{"formula": "ZrCo6Si6", "sg": "P6/mmm", "xc": "DFT (PBEsol)", "bulk modulus K [GPa]": 221}
{"formula": "Lu4Al3GaC4", "sg": "Cm", "xc": "DFT (r2SCAN)", "bulk modulus K [GPa]": 114}
{"formula": "BaMoWO6", "sg": "P312", "xc": "MACE-MPA-0 (machine-learned potential)", "bulk modulus K [GPa]": 75}
{"formula": "Ta3V3RhNi", "sg": "R3", "xc": "DFT (PBEsol)", "bulk modulus K [GPa]": 225}
{"formula": "TiVW", "sg": "P4/nmm", "xc": "PET-OMAD-S (machine-learned potential)", "bulk modulus K [GPa]": 157}
{"formula": "W2PtAl3", "sg": "R-3m", "xc": "hybrid DFT (HSE06)", "bulk modulus K [GPa]": 213}
{"formula": "TaPtZn2", "sg": "P4mm", "xc": "DFT (PBEsol)", "bulk modulus K [GPa]": 166}
{"formula": "MgZrZnSn", "sg": "P-1", "xc": "PET-MAD-S 1.6 (machine-learned potential)", "bulk modulus K [GPa]": 78}
{"formula": "Ba3SrSe3Te", "sg": "Immm", "xc": "PET-OMAD-S (machine-learned potential)", "bulk modulus K [GPa]": 37}
{"formula": "Ca2Rh2Fe2AsP3", "sg": "C2", "xc": "SevenNet-l3i5 (machine-learned potential)", "bulk modulus K [GPa]": 126}
{"formula": "Mo12SnPb3", "sg": "Fm-3", "xc": "PET-OMat-S (machine-learned potential)", "bulk modulus K [GPa]": 193}
{"formula": "Zr5C4", "sg": "R-3m", "xc": "PET-OMAD-S (machine-learned potential)", "bulk modulus K [GPa]": 160}
{"formula": "BaPd2Zn2", "sg": "Fmmm", "xc": "DFT (PBEsol)", "bulk modulus K [GPa]": 64}
{"formula": "Pt3Ni5", "sg": "Cmmm", "xc": "EAM (force field)", "bulk modulus K [GPa]": 207}
{"formula": "Nb5Fe", "sg": "Cmmm", "xc": "MEAM (force field)", "bulk modulus K [GPa]": 174}
{"formula": "Na2PdH6", "sg": "Fm-3m", "xc": "DFT (PBEsol)", "bulk modulus K [GPa]": 24}
{"formula": "Ag5Cu4", "sg": "R3", "xc": "EAM (force field)", "bulk modulus K [GPa]": 115}
{"formula": "BaMg2AgSi", "sg": "I4mm", "xc": "PET-OMat-S (machine-learned potential)", "bulk modulus K [GPa]": 40}
{"formula": "La2Ir2Au", "sg": "P2/m", "xc": "MACE-MPA-0 (machine-learned potential)", "bulk modulus K [GPa]": 90}
{"formula": "MgZn3La4Sn4", "sg": "C2/m", "xc": "DFT (r2SCAN)", "bulk modulus K [GPa]": 56}
{"formula": "La2RuAlO6", "sg": "R-3", "xc": "SevenNet-0 (machine-learned potential)", "bulk modulus K [GPa]": 175}
{"formula": "CaMgNi2In4", "sg": "Amm2", "xc": "DFT (PBEsol)", "bulk modulus K [GPa]": 72}
{"formula": "LaCuO3", "sg": "P21/c", "xc": "SevenNet-0 (machine-learned potential)", "bulk modulus K [GPa]": 43}
{"formula": "YPt2Cu2", "sg": "I4/mmm", "xc": "MACE-MPA-0 (machine-learned potential)", "bulk modulus K [GPa]": 124}